- CuAl₅Te₈ [C2, No. 5]: r2SCAN+rVV10 and r2SCAN (remark: signs depend on the cell's orientation) piezoelectric stress coefficient (e34) 0.04 C/m², piezoelectric stress coefficient (e36) 0.02 C/m²